- WSi2 (I4/mmm, tetragonal), vacancy-assisted Ru migration, substitutional on the W site, paired with V_W: optB86b-vdW on r²SCAN geometries (remark: not checked against measurements; an upper bound; activation energies built on it missed their lab check) in-plane migration barrier, (001) plane 6.47 eV, upper bound on the migration barrier for three-dimensional diffusion 8.04 eV, highest saddle-point energy for solute jumps, relative to the most stable solute–vacancy pair 4.80 eV
- NiSi (Pnma, orthorhombic), vacancy-assisted Pd migration, substitutional on the Si site, paired with a Si vacancy, b < a < c setting: RPBE on r²SCAN geometries (remark: not checked against measurements; an upper bound; activation energies built on it missed their lab check) Em along [010] 1.17 eV, upper bound on the migration barrier for three-dimensional diffusion 1.35 eV, highest saddle-point energy for solute jumps, relative to the most stable solute–vacancy pair 0.38 eV